DFT results

According to r2SCAN+rVV10, tetragonal (P42/nmc) ZrO2 with Si on 3.12% of the cation sites and uncompensated vacancies on 1.56% of the O sites (stress-free, one quasi-random Zr31SiO63 cell) (remark: not checked against measurements) has a Hill bulk modulus of 194 GPa and a Hill shear modulus of 69 GPa.
According to r2SCAN, gadolinium-doped ZrO₂ in the polar Pca2_1 phase, Gd on 6.25% of cation sites with compensating V_O on 1.56% of O sites ((111) growth plane, +1% biaxial strain, disorder represented by a single quasi-random Zr₃₀Gd₂O₆₃ supercell) (remark: not checked against measurements; 4f levels left out) has a calculated band gap (counting any defect levels) of 3.99 eV.
At the scalar-relativistic MP2 level, a single gas-phase pair of neutral Nb and Bi atoms (lowest-energy state found, zero impact parameter, as a function of c.m. collision energy) (remark: not checked against measurements; lacks spin-orbit coupling, which matters here) shows a distance of closest approach (at 1 eV) of 2.058 Å, a distance of closest approach (at 3 eV) of 1.977 Å, a distance of closest approach (at 10 eV) of 1.806 Å and a distance of closest approach (at 100 eV) of 1.271 Å.
According to HSE06-D3(BJ)//r2SCAN+rVV10, the reaction C2H5* → H* + C2H4(g) (β-hydride elimination; the group's β H atom goes to a surface P atom that is bonded to its site) at the two atoms of one dimer (Ga-C2H5 and bare P) on otherwise clean (2×4)-reconstructed (001) surface of GaP with mixed dimers (surface cell area 2.36 nm²) (remark: not checked against measurements) has a reaction energy (to the separated products) of 1.12 eV, a reaction energy (to the adsorbed products, before desorption) of 0.76 eV and a desorption energy of the gaseous product of 0.35 eV.
According to HSE06 ΔSCF on r2SCAN+rVV10 geometries, a surface O atom (bonded to Si, and to Ga of the adsorbate; accepting an H bond from O; 0.3 Å below the adsorbate-free surface's top heavy atom) beside the adsorbed product of the step O-GaMe2* + O3 → O-GaMe(CH2-OOOH)* (earlier: GaMe3 binds at O-H and loses Me as CH4) on (101) surface of α-cristobalite SiO₂ with a single-silanol density of 4.9 nm⁻² (0.61 nm⁻² coverage) (remark: its lab check passed, but had no case like this; the product may have lower forms) has a core-level O 1s binding energy (from the vacuum level of the adsorbate-free surface, calibrated to one measured line) of 536.83 eV and a core-level O 1s binding-energy shift (relative to the substrate's own line) of -1.12 eV.
According to ωB97M-V/SMD//B3LYP-D4 with no outer waters, [GaF₃(H₂O)₃] in aqueous solution (octahedral, S = 0) has an intrinsic atomic orbital charge on Ga of 1.41 e, a mean intrinsic atomic orbital charge per F ligand of -0.67 e, a mean intrinsic atomic orbital charge per water ligand of 0.20 e and an intrinsic atomic orbital charge on the most positive H of 0.443 e.
According to rev-vdW-DF2, the reaction 53/16 Mo3Si(s) + SiH3N(CH3)2(g) → 19/16 Mo5Si3(s) + 1/4 Si3N4(s) + 2 Mo2C(s) + 9/2 H2(g) (remark: not checked against measurements) has an electronic reaction energy of -1.66 eV, a reaction free energy with each gas at 1 bar (200 °C) of -4.09 eV, a reaction free energy with each gas at 1 bar (300 °C) of -4.44 eV and a reaction free energy with each gas at 1 bar (400 °C) of -4.81 eV.
According to HSE06 on r2SCAN geometries, an O atom (bonded to 3 In and 1 Ga at 1.94 to 2.27 Å) in amorphous InGaZnO4 (cooled at 3 K/ps) (defect-free, quenched sample 1) (remark: such values missed their lab check; a learned potential made the glass) has a quadrupole coupling C_Q of ¹⁷O of 2.91 MHz.
According to r2SCAN, an interstitial Ga atom in amorphous SiOC with 9% C and no H (charge state 0, averaged over the lowest-energy site in each cell) (remark: the glass is a bond-switching model) has a Bader charge of Ga of 0.89 e and a net spin moment of 1 μB.
According to RPBE on rescaled r2SCAN geometries, a substrate-free layer, 0.56 nm thick, parallel to the (10-10) plane of Pd₂Si [P-62m, No. 189] (7 atomic layers thick, Pd surface and Si subsurface layers on each side, 0.34 Å apart before relaxation) (remark: this method missed its lab check on elements' work functions) has a work function of 4.54 eV.
At the optB86b-vdW on r2SCAN geometries level, Sn dissolved in CoSi₂ [Fm-3m, No. 225] (chemical potentials bounded by the elemental phases or spontaneous vacancy formation, competing compounds not considered) (remark: the same calculation in r2SCAN missed its lab check; this route is in doubt) shows an equilibrium activation energy of diffusion by Si vacancies, from its most stable site (Co-rich) of 2.64 eV and an equilibrium activation energy of diffusion by Si vacancies, from its most stable site (Si-rich) of 3.31 eV.
At the PBE0-D3(BJ)/SMD//B3LYP-D4 level, the aqueous cleavage of the In-P bond of In(OH)2(H2O)-PH2 (a cluster model of InP) by acetic acid (3 further explicit waters, etchant at 1 mol/L, a path on which the metal first binds the new group) (remark: this method missed its lab check; includes the metal's uptake of water; the metal may hold too few waters) shows a Gibbs energy of the third intermediate relative to the separated reactants (with the bond whole and a new group other than water on the metal, 25 °C) of 2.8 kJ/mol and a Gibbs energy of the product complex relative to the separated reactants (25 °C) of 6.6 kJ/mol.
At the r2SCAN level, a free-standing wire, 1.03 nm across and running along [110], of Ag [Fm-3m, No. 225] (14 atoms/cell) (remark: not checked against measurements) shows an excess energy over the bulk crystal (0 K) of 0.440 eV/atom and an excess energy per nominal surface area (0 K) of 1.05 J/m².
At the optB88-vdW//rev-vdW-DF2 level, the CH₃C(CH)CHC(CH₂)CH₃* + O* → CH₃C(CH)CHC(CH)CH₃* + OH* step on the (10-15) surface of Ru (remark: not checked against measurements) shows a reaction energy (each species adsorbed separately) of -0.02 eV.
At the ωB97M-V/SMD//B3LYP-D4 level, the aqueous GeCl₂(OH)-OGeH₃ + OH⁻ reaction (Ge–O cleavage, GeO₂ cluster model) (associative attack at 1 molar etchant, with 3 more water molecules included explicitly) (remark: this method missed its lab check) shows an electronic energy of the reactant complex relative to the separated reactants of -97.3 kJ/mol, an electronic energy of the first transition state relative to the separated reactants (Ge-O forms and 2 H transfers) of -50.6 kJ/mol, an electronic energy of the first intermediate relative to the separated reactants (adduct) of -142.1 kJ/mol, an electronic energy of the second transition state relative to the separated reactants (Ge-O forms) of -113.5 kJ/mol, an electronic energy of the second intermediate relative to the separated reactants (adduct) of -117.0 kJ/mol and an electronic energy of the third transition state relative to the separated reactants (3 H transfers) of -81.2 kJ/mol.
At the r2SCAN level, monoclinic P21/c HfO₂ co-doped with Sc (12.5%) and Ta (12.5%) on the cation sublattice (fully relaxed, single Hf₂₄Sc₄Ta₄O₆₄ SQS) (remark: not checked against measurements) shows an energy relative to the polar Pca21 phase of -61.1 meV per formula unit.